Computed values

low-density non-crystalline InGaZnO4 (mass density 5.24 g/cm³), O atom (bonded to 3 In; to 3 In and 1 Zn without the defect; 1.82 Å from the defect) at an O vacancy (charge +2; the missing O was bonded to 2 In and 1 Zn; nearest metals In at 2.0 Å, In at 2.1 Å, Zn at 2.3 Å, Ga at 3.1 Å and Zn at 3.2 Å) | DFT-r2SCAN (remark: such values missed their lab check; a learned potential made the glass; includes a lasting rearrangement of the glass) | C_Q(¹⁷O) 4.91 MHz | EFG tensor asymmetry 0.13
amorphous oxide with a metal composition of In:Ga:Zn = 2:1:1, O atom (bonded to 3 In and 1 Ga; 2.52 Å from the defect) at an O vacancy (charge +2; the missing O was bonded to 3 In and 1 Zn; nearest metals In at 2.2 Å, In at 2.2 Å, In at 2.4 Å, Zn at 2.9 Å and In at 3.6 Å) | HSE06 on r2SCAN geometries (remark: such values missed their lab check; a learned potential made the glass; includes a lasting rearrangement of the glass) | C_Q(¹⁷O) -2.61 MHz